{"formula": "a-InGaZnO4", "case": "O atom (bonded to 2 Ga and 1 Zn; 3.43 Å from the defect) at an O vacancy holding one H (charge +1; as H on metal; the missing O was bonded to 2 Ga and 1 Zn; nearest metals Ga at 1.9 Å, Zn at 2.4 Å, Ga at 2.9 Å, Ga at 3.0 Å and In at 3.5 Å)", "xc": "HSE06 on r2SCAN geometries", "remark": "such values missed their lab check; a learned potential made the glass", "quadrupole coupling C_Q of ¹⁷O [MHz]": 6.31}